{"compound": "the gas-phase reaction Rh(thd)(CO)2 → Rh(thd)(CO) + CO", "system": "thd: 2,2,6,6-tetramethyl-3,5-heptanedionato", "method": "PBE0-D3(BJ)", "d(Rh-C) to the leaving ligand in the reactant [angstrom]": 1.838, "summed Wiberg-Mayer bond order to the departing ligand": 1.04, "relaxed bond force constant k_relaxed for the bond that dissociates [N/m]": 338, "QTAIM charge of the leaving ligand in the reactant [e]": -0.08, "electronic dissociation energy with fragments kept at their geometries in the reactant [kJ mol⁻¹]": 242}
{"compound": "gas-phase reaction RhCp(CO)(PEt3) → RhCp(PEt3) + CO", "method": "PBE0-D3(BJ)", "d(Rh-C) to the leaving ligand in the reactant [angstrom]": 1.808, "summed Wiberg-Mayer bond order to the departing ligand": 1.20, "relaxed bond force constant k_relaxed for the bond that dissociates [N/m]": 391, "QTAIM charge of the leaving ligand in the reactant [e]": -0.26, "electronic dissociation energy with fragments kept at their geometries in the reactant [kJ mol⁻¹]": 296}